Simulation summary

B3LYP-D4/C-PCM with no outer waters gives the uncharged aqueous species [Hf(CH4N2O)(OH)4(H2O)] (octahedral, singlet, ligand bound by 1 carbonyl O; ligand, in any protonation state: urea) a O-H bond length of the most positive H of 0.971 Å, a zero-point energy of 355.6 kJ/mol and a coordination number of Hf of 6.
B3LYP-D4/C-PCM with no outer waters gives [Pd(OH)6]2- in aqueous media (singlet with an octahedral ligand arrangement) a O-H bond length of the most positive H of 0.970 Å, a zero-point energy of 204.8 kJ/mol, a harmonic wavenumber of the symmetric stretch of the bonds to Pd of 502 cm-1 and a coordination number of Pd of 6.
B3LYP-D4/C-PCM with no outer waters predicts that the uncharged aqueous species [MoF2(OH)2(H2O)2] (distorted octahedral, triplet) has a O-H bond length of the most positive H of 0.973 Å, a zero-point energy of 210.9 kJ/mol and a coordination number of Mo of 6.
B3LYP-D4/C-PCM with no outer waters gives aqueous [Te(OH)3(H2O)2]⁺ (distorted square pyramidal, singlet) a O-H bond length of the most positive H of 0.972 Å, a zero-point energy of 229.6 kJ/mol and a coordination number of Te of 5.